Within mBEEF, a sheet of PbZnSe2 (two layers, turned 180°, Se over a hollow) is found to have a DOS near EF (about ±0.2 eV) of 0.418 states/eV per atom. Within rVV10, a sheet of NiTe is found to have a DOS near EF (about ±0.2 eV) of 0.977 states/eV per atom. A sheet of CoSe (two layers, turned 180°, Se over Co) was studied in DFT (r2SCAN), where its DOS near EF (about ±0.2 eV) equals 0.824 states/eV per atom. Within hybrid DFT (HSE06), a 2D form of PbSnSe₂ (double layer, 180° relative rotation, Pb over a deeper Se site) is found to have a DOS near EF (about ±0.2 eV) of 0.241 states/eV per atom. A 2D form of SnAsSe₃ (bilayer, 180° twist, Se above subsurface Se) was studied in DFT (LDA), where its DOS near EF (about ±0.2 eV) equals 0.527 states/eV per atom. Within r2SCAN+rVV10, a 2D form of Mn₂Ga₂Se₅ (remark: not the ground state) is found to have a DOS near EF (about ±0.2 eV) of 0.053 states/eV per atom and a largest atomic spin magnetic moment of 4.524 μ_B. Within rev-vdW-DF2, a 2D form of ordered Sn₀.₅Ge₀.₅Te (bilayer, 180° twist, Sn on top of Ge) is found to have a DOS near EF (about ±0.2 eV) of 0.250 states/eV per atom and a bilayer binding energy of 0.410 J/m2. A 2D form of HfBiTe (bilayer, 180° twist, Te on top of Hf) was studied in DFT (r2SCAN), where its DOS near EF (about ±0.2 eV) equals 0.433 states/eV per atom. Within r2SCAN+rVV10, a 2D form of Ni₂SnTe₂ is found to have a DOS near EF (about ±0.2 eV) of 0.500 states/eV per atom. Within r2SCAN+rVV10, a sheet of TaSe2 is found to have a DOS near EF (about ±0.2 eV) of 0.577 states/eV per atom. Within DFT (r2SCAN), a 2D form of Ni₂AsSe₂ is found to have a DOS near EF (about ±0.2 eV) of 0.451 states/eV per atom. A 2D form of Ni₃GeTe₂ (bilayer, 180° twist, Te on top of Ge) was studied in r2SCAN+D3(BJ), where its DOS near EF (about ±0.2 eV) equals 0.543 states/eV per atom and its bilayer binding energy equals 0.568 J/m2.